DFT results

Q: What does r2SCAN+U+rVV10 give for TiTa2O6 in P4_2/mnm?
A: The density ρ is 8.00 g/cm³ and the E_compound − E_competing phases is 21 meV atom⁻¹.

Task: estimate the r2SCAN result for K2Na3B3 in P4mm (remark: the magnetic order is undecided).
Answer: maximum local magnetic moment 0.11 μB, saturation magnetization 0.00 T and magnitude of the spin polarization at the Fermi level 2 %

Q: What does r2SCAN give for Mn6Cu3Ga in P4/nmm?
A: The density ρ is 7.27 g/cm³, the E_compound − E_competing phases is 19 meV atom⁻¹, the cohesive energy per atom is 3.52 eV per atom and the Fermi-level density of states is 0.27 per eV per atom.

Task: estimate the r2SCAN+rVV10 result for AlGeSe in P6_3mc (remark: the crystal is unstable).
Answer: ΔE for loss of solid elemental Se 1.73 eV per Se atom